AlN, pair made of a S dopant on a N site and a Be dopant on an Al site (S$_\text{N}$–Be$_\text{Al}$), charge +1, spin 1/2, about Cs symmetry, nucleus: Al with 4 N at 1.89 to 1.90 Å, 2.85 Å from the atom with the most spin by DD-PBE0 on HSE06 geometries (remark: the isotropic part lacks core polarization) -> a$_{iso}$(²⁷Al) 6.74 MHz, ²⁷Al anisotropic hyperfine constant b (A∥ = a + 2b) 0.41 MHz